Calculated properties

HSE06 hybrid DFT predicts that the carbon–lutetium complex (C_O–Lu_Hf) in monoclinic HfO2 [P21/c, No. 14] (charge 0, spin 1/2, on the O site with 3 Hf at a mean 2.08 Å, about C1 symmetry, nucleus: Hf with 6 O at 2.07 to 2.27 Å and 1 C at 2.22 Å, 2.22 Å from the atom with the most spin) (remark: the isotropic part lacks core polarization) has a smallest-magnitude principal value of the ¹⁷⁷Hf hyperfine tensor of -17.5 MHz, an intermediate-magnitude principal value of the ¹⁷⁷Hf hyperfine tensor of -20.6 MHz and a ¹⁷⁷Hf HFC principal value Aii (greatest in magnitude) of -21.8 MHz.

binary-encounter-Bethe (BEB) theory on G0W0 levels//ωB97X-D3(BJ) gives gaseous TeO2 (name: tellurium dioxide) (remark: not checked against measurements) a total electron ionization cross section at 100 eV of 7.52 Å², a total electron ionization cross section at 200 eV of 6.16 Å², a total electron ionization cross section at 500 eV of 3.71 Å² and a total electron ionization cross section at 1000 eV of 2.27 Å².

PBE0-D3(BJ) on r2SCAN+rVV10 geometries predicts that the reaction Si-O + HCl → Si-Cl + H-O of one molecule with one Si-O bond in amorphous Al2SiO5 (at one 1.63 Å bond picked as typical, with the attacked Si bonded to 4 O, and the leaving O to 2 Si at an angle of 137° to the bond) (remark: a learned potential made the glass) has a computed Eg(Γ) before the molecule arrives of 6.62 eV, a computed Γ-point band gap of the supercell in the pre-reaction complex of 6.57 eV, a computed Γ-point band gap of the cell at the transition state of 6.53 eV and a computed product-state energy gap of the cell at the Gamma point of 6.63 eV.

r2SCAN meta-GGA gives Si_Ga at the Ga core of the 90° Shockley partial dislocation in GaSb [F-43m, No. 216] (Burgers vector 1/6⟨112⟩, line along ⟨110⟩, glide plane (111), core structure: glide set, with the double-period reconstruction, one defect per 17.3 Å of line) (remark: this method missed its lab check in Si; includes the potential of a charged line, which depends on the cell) a segregation energy to the dislocation for charge state +1, sign chosen so that positive means attraction of 0.55 eV.

optB88-vdW//rev-vdW-DF2 gives the reaction Ti(N(CH3)2)2Cl2* → Ti(N(CH3)2)2Cl* + Cl* on Al-terminated Al3Ti(110) precovered with 8.6 Cl per nm² (supercell area of 1.4 nm²) (remark: the same calculation in rev-vdW-DF2 missed its lab check on clean surfaces' barriers; the surface itself rearranges; the layer rearranges into a higher form than its reference, and a lower one may exist; may include a further rebuilding of the surface; the layer is metastable; only an estimate, as no saddle converged) an energy barrier for the surface reaction from the adsorbed initial state of 1.71 eV and an ETS relative to the gas-phase reactant of 0.82 eV.

LAK with a full core hole on r2SCAN geometries predicts that an O atom (neighbours Ga at 1.82 Å (which has 4 O), Ga at 1.85 Å (5 O), Zn at 1.94 Å (4 O)) in amorphous In-Ga-Zn-O (In:Ga:Zn = 2:3:1) (pristine structure from quench run 3, 1 eV line broadening, absolute energy scale set by the measured peak of ZnO) (remark: not checked against measurements; a learned potential made the glass) has an O K-edge σ_abs at peak 1 of 2 of 1.21 Mb and an oxygen K-edge photoabsorption cross section at peak 2 of 2 of 0.41 Mb.

harmonic transition-state theory on RPBE//rev-vdW-DF2 predicts that the reaction cyclo[C(CH3)N(CH3)SiH2N(CH3)]* → SiH2N(C(CH3)(NCH3))(CH3)* on Ni/Si-terminated NiSi(010) (axes b < a < c) has a log10(kf/s⁻¹) at 200 °C of 8.9, a log10(kf/s⁻¹) at 300 °C of 9.7, a log10(kf/s⁻¹) at 400 °C of 10.3 and a lg(k_rev/s⁻¹) at 300 °C of 9.1.

r2SCAN meta-GGA predicts that the fluorine–rhenium complex (F_S–Re_Mo) in 2H-MoS2 (2H structure, lattice parameters fixed at measured values, net charge 0) has a q_Bader(S) averaged over 2 atoms 4.0 Å from the defect center of -0.60 e, a q_Bader(Mo) averaged over 2 atoms 4.2 Å from the defect center of 1.26 e and a q_Bader(S) averaged over 2 atoms 4.4 Å from the defect center of -0.62 e.

r2SCAN meta-GGA gives an O atom (bonded to 2 Ga and 1 Zn; 2.96 Å from the defect) at an O vacancy holding one H (charge -1; as H on metal; the missing O was bonded to 1 Ga and 2 Zn; nearest metals Ga at 1.7 Å, Zn at 2.0 Å, Zn at 2.3 Å, Zn at 2.8 Å and Ga at 3.6 Å) in gallium zinc oxide (amorphous, 1 Ga per 1 Zn) (remark: such values missed their lab check; a learned potential made the glass; it may ionize in a larger cell; metals trap two of the electrons) a ¹⁷O NMR quadrupolar coupling parameter C_Q of 4.75 MHz and an EFG asymmetry parameter η of 0.55.

r2SCAN+rVV10 gives the reaction Ta-N + NH3 → Ta-NH2 + H-N of one molecule with one Ta-N bond in a-Ta3N5 (one representative scissile bond (2.08 Å), attacked Ta centre bound to 6 N, leaving-group N bound to 4 Ta at 99°, 103° and 110° to the scissile bond) (remark: this method missed its lab check on reaction energies; a learned potential made the glass; other bonds change too; the search is unsure in glasses with a metal; the molecule splits at another bond first; the attacked bond doesn't fully break; the search may have missed a lower form) an energy change on reaction, starting from the free gas and the gas-free glass (negative when favoured) of 1.56 eV.

HSE06 hybrid DFT gives the nitrogen–nitrogen complex (N_O–N_O) in Cu2O [Pn-3m, No. 224] (lowest-energy configuration for each charge state) (remark: the spin is unsure; not checked against measurements) a V_rel (q = +1, EF = VBM) of -3.2 Å^3 and a V_rel (q = +1, EF = CBM) of 0.6 Å^3.

rev-vdW-DF2 gives an ordered monolayer of the carboxylic acid C12H25NO2 (R-COOH → RCOO* + H*, R = 11-aminoundecyl, H* on a surface anion) on pristine (10-10) face of AlN (packing density 2.59 molecules/nm², 2 per supercell) (remark: this kind of calculation missed its lab check; such changes were mostly too negative) a coating-induced work function change Δφ from the vacuum level shift under flat-band conditions of -1.41 eV.